With r²SCAN, we obtain for Si substituting for Ni at the coincidence interface of Si-terminated NiSi2(111) with Ti-terminated TiN(111) (one antisite atom per 0.88 nm², matched at 7:12 surface cells, rotated by 10.9°, TiN strained by -2.8% and -2.8%) (remark: not checked against measurements; an idealized interface, with no sites tried inside the TiN; the conductor would break within itself first) a free-surface segregation energy from a substitutional site in bulk NiSi2 (negative if bound) (antisite atom on the NiSi2 fracture surface) of -0.99 eV.

Calculations on Ni replacing Si at the coincidence-lattice interface between Si-terminated NiSi2(111) and Ta-terminated TaN(0001) in the WC structure (one antisite atom per 0.88 nm², matched at 7:12 surface cells, rotated by 10.9°, TaN strained by -1% and -1%) with r²SCAN (remark: not checked against measurements; an idealized interface, with no sites tried inside the TaN; the host has moments that may be an artifact; the conductor would break within itself first) yield a free-surface segregation energy from a substitutional site in bulk NiSi2 (negative if bound) (antisite atom on the NiSi2 fracture surface) of 0.46 eV.

Calculations on Si substituting for Ni at the coincidence interface of Si-terminated NiSi2(111) with Si-terminated 3C-SiC(111) (one antisite atom per 1.13 nm², matched at 9:13 surface cells, rotated by 13.9°, SiC strained by 2.9% and 2.9%) with r²SCAN (remark: not checked against measurements; an idealized interface, with no sites tried inside the SiC; the conductor would break within itself first) yield a free-surface segregation energy from a substitutional site in bulk NiSi2 (negative if bound) (antisite atom on the NiSi2 fracture surface) of -0.95 eV.